Task: estimate the DFT-r2SCAN result for SrCu2O3 (Cmmm).
Answer: volume 13.3 Å³/atom